[r2SCAN+rVV10] phosphosilicate glass (PSG) with P:Si = 1:8 (Si32P4O74 model), reaction P=O + H2 → P(H)-OH of one molecule with one P=O bond, at a single P=O bond (length 1.45 Å) picked for a low-lying product, the P attacked having 4 O bonded and the O of the double bond having 1 P (remark: the glass is a bond-switching model; the highest of 2 saddles; a higher saddle may lie on the way): calculated band gap E_g at Γ for the transition structure = 4.89 eV
[PBE0-D3(BJ) on r2SCAN+rVV10 geometries] La2Si2O7 glass, reaction Si-O + H2 → Si-H + H-O of one molecule with one Si-O bond, for a representative 1.61 Å bond between the Si under attack (bound to 4 O) and the leaving-group O (bound to 1 Si and 2 La, at 95° and 139° to the bond) (remark: a learned potential made the glass; the attacked bond doesn't fully break): calculated band gap E_g at Γ for the transition structure = 5.81 eV, calculated product-state energy gap of the cell at the Gamma point = 6.57 eV
[PBE0-D3(BJ) on r2SCAN+rVV10 geometries] amorphous HfSiO4, reaction Hf-O + HBr → Hf-Br + H-O of one molecule with one Hf-O bond, at one 2.17 Å bond picked as typical, with the attacked Hf bonded to 6 O, and the leaving O to 3 Hf at angles of 104° and 121° to the bond (remark: a learned potential made the glass): calculated zone-center band gap of the bare supercell before adding the molecule = 6.57 eV
[r2SCAN+rVV10] Si27C18O45H54 model of porous organosilicate glass (SiCOH) with two methyls for every three silicon atoms, reaction Si-O + CH3OH → Si-OCH3 + H-O of one molecule with one Si-O bond, at one 1.63 Å bond selected for a low product energy, attacked Si coordinated by 3 O and 1 C, leaving O by 2 Si, Si–O–Si angle 138° (remark: the glass is a bond-switching model; the highest of 2 saddles; a higher saddle may lie on the way): calculated band gap E_g at Γ for the transition structure = 5.41 eV
[PBE0-D3(BJ) on r2SCAN+rVV10 geometries] amorphous TiO2, reaction Ti-O + CH3OH → Ti-OCH3 + H-O of one molecule with one Ti-O bond, at one 1.96 Å bond picked as typical, with the attacked Ti bonded to 6 O, and the leaving O to 3 Ti at angles of 99° and 102° to the bond (remark: a learned potential made the glass): calculated zone-center band gap of the bare supercell before adding the molecule = 4.97 eV, calculated Γ-point band gap of the supercell in the pre-reaction complex = 4.97 eV
[PBE0-D3(BJ) on r2SCAN+rVV10 geometries] silicon-rich hydrogenated amorphous silicon nitride (SiN:H) with 13% H (modelled as Si52N56H16), reaction Si-H + HBr → Si-Br + H2 of one molecule with one Si-H bond, at one 1.48 Å bond picked as typical, with the attacked Si bonded to 1 H and 3 N, and the leaving H to 1 Si (remark: the glass is a bond-switching model; the molecule splits at another bond first): calculated product-state energy gap of the cell at the Gamma point = 4.08 eV
[PBE0-D3(BJ) on r2SCAN+rVV10 geometries] Sc2O3 glass, reaction Sc-O + HF → Sc-F + H-O of one molecule with one Sc-O bond, at one 2.45 Å bond picked as typical, with the attacked Sc bonded to 7 O, and the leaving O to 5 Sc at angles of 89°, 89°, 92° and 155° to the bond (remark: a learned potential made the glass): calculated zone-center band gap of the bare supercell before adding the molecule = 5.94 eV
[PBE0-D3(BJ) on r2SCAN+rVV10 geometries] Ta3N5 glass, reaction Ta-N + NH3 → Ta-NH2 + H-N of one molecule with one Ta-N bond, one typical site with d(Ta–N) = 2.08 Å, CN(attacked Ta) = 6 N, CN(leaving N) = 4 Ta, ∠Ta–N–Ta = 99°, 103° and 110° to this bond (remark: a learned potential made the glass; the molecule splits at another bond first; the attacked bond doesn't fully break; the search may have missed a lower form): calculated product-state energy gap of the cell at the Gamma point = 2.83 eV